Mn3CH [C2] by r2SCAN → largest atomic moment 2.90 μB, magnetisation 0.00 T, size of the spin polarisation at Fermi level 0.00 %, lead of parallel spins over the best other order -19 meV per magnetic atom
Cr2SeSI2 [P21/m, monoclinic] by r2SCAN+rVV10 (remark: the magnetic order is undecided) → largest atomic moment 2.85 μB, magnetisation 0.44 T, lead of parallel spins over the best other order 0.0 meV per magnetic atom
Gd3Nb4O3 [C2/m] by r2SCAN (remark: the magnetic order is undecided) → largest atomic moment 7.61 μB, magnetisation 0.00 T, size of the spin polarisation at Fermi level 0.00 %, lead of parallel spins over the best other order -4 meV per magnetic atom
Mn2VF6 [P42/mnm] by r2SCAN+U → largest atomic moment 4.26 μB, magnetisation 0.00 T, lead of parallel spins over the best other order -12 meV per magnetic atom
AlMo3O6 [P321, trigonal] by r2SCAN → largest atomic moment 0.38 μB, magnetisation 0.00 T, size of the spin polarisation at Fermi level 3 %
YVCo3 [Fm-3m] by r2SCAN (remark: the magnetic order is undecided) → largest atomic moment 2.21 μB, magnetisation 0.27 T, size of the spin polarisation at Fermi level 39 %
Li8MnCr(PO4)2P2 [P-4, tetragonal] by HSE06 (remark: the magnetic order is undecided) → largest atomic moment 4.16 μB, magnetisation 0.04 T
MnN2 [P-4m2, tetragonal] by r2SCAN → largest atomic moment 0.72 μB, magnetisation 0.00 T, size of the spin polarisation at Fermi level 0.00 %, lead of parallel spins over the best other order -6 meV per magnetic atom